Calculations on InGaZnO4 (R3m) containing 1.4×10²¹ cm⁻³ of Re_Ga defects (11.1% of Ga sites) (crystalline, separate Ga and Zn layers, periodic dopants (q = 0, site sym. m), undoped r2SCAN cell, w/o SOC) with HSE06 on r²SCAN geometries (remark: not checked against measurements; another form is close in energy, and other methods may prefer it) yield a mean energy of the minority-spin Re d level in the conduction band (above the valence band edge) of 5.53 eV, a bottom of the minority-spin Re d level in the conduction band (above the valence band edge) of 5.27 eV, a top of the minority-spin Re d level in the conduction band (above the valence band edge) of 5.75 eV, a filling of the minority-spin Re d level in the conduction band of 0.0 % and a share on Re of the minority-spin Re d level in the conduction band of 71 %.